DFT results

We ran r2SCAN+rVV10 on monoclinic PdAgTe4 (#12) and found that its nearest-neighbour Pd–Te distance is 2.66 angstrom and its nearest-neighbour Ag–Te distance is 2.76 angstrom.
When tetragonal InZrIr2 (#139) is calculated with DFT-r2SCAN, the interband ε_2 at 0.5 eV is 2.1, the interband ε_2 at 0.75 eV is 5.6, the interband ε_2 at 1 eV is 10, the interband ε_2 at 1.25 eV is 11, the interband ε_2 at 1.5 eV is 12 and the interband ε_2 at 2 eV is 19.
We ran DFT-r2SCAN on VFeSb (F-43m) and found that its DOS(E_F) (with SOC) is 0.22 per eV per atom.
We ran r2SCAN+rVV10 on monoclinic ZrCe2Sr3As6 (#12) and found that its nearest-neighbour Zr–As distance is 2.80 angstrom, its nearest-neighbour Ce–As distance is 2.91 angstrom and its nearest-neighbour Sr–As distance is 3.11 angstrom.